Task: estimate the DD-PBE0 on HSE06 geometries result for a nearest-neighbor Si$_\text{Hf}$–Si$_\text{Hf}$ pair in HfZrO$_{4}$ [Pc] (polar orthorhombic phase, Hf and Zr in alternate (001) planes, charge -1, spin 1/2, about C1 symmetry, nucleus: Zr with 8 O at 2.15 to 2.62 Å, with the most spin) (remark: hardly checked against measurements for such a metal; this charge is never the stable one; much of the isotropic part may be the PAW potential's error; the isotropic part is numerically unsure by about 3 MHz; the orbital term is left out, and may be large; the isotropic part lacks core polarization).
Answer: ⁹¹Zr Fermi contact term A$_{iso}$ 122 MHz